Calculated properties

| Formula | System | Theory | Remark | Result |
|---|---|---|---|---|
| reaction (CH3)2NNH2* → N(CH3)2* + NH2* on Mo(110) precovered with 1.7 PhEt per nm² | 1.75 nm² cell, PhEt: ethylbenzene | optB88-vdW//rev-vdW-DF2 | the same calculation in rev-vdW-DF2 missed its lab check on clean surfaces' barriers; the search may have missed a lower arrangement of the layer | energy barrier for the surface reaction from the adsorbed initial state 0.37 eV |
| the reaction CN* → C* + N* on Al/Co-terminated CoAl(110) precovered with 4.4 N per nm² | 0.91 nm² cell | rev-vdW-DF2 | this method missed its lab check on clean surfaces' barriers; the surface itself rearranges | energy barrier for the surface reaction from the adsorbed initial state 2.16 eV; transition-state destabilisation relative to the clean surface, both energies referenced to the gas (positive = less stable) 0.45 eV |